Task: estimate the DFT-r2SCAN result for an O atom (neighbours Zn at 2.09 Å (which has 5 O), In at 2.14 Å (5 O), In at 2.15 Å (4 O), In at 2.15 Å (5 O); 2.48 Å from the defect) at an O vacancy holding two H (charge 0; as two H on metals; the missing O was bonded to 3 In and 1 Zn; nearest metals Zn at 1.9 Å, In at 2.2 Å, In at 2.2 Å, In at 2.3 Å and Zn at 3.0 Å) in amorphous InGaZnO4 (remark: such values missed their lab check; a learned potential made the glass).
Answer: ¹⁷O NMR quadrupolar coupling parameter C_Q 1.64 MHz and asymmetry η_Q of the quadrupole coupling tensor 0.62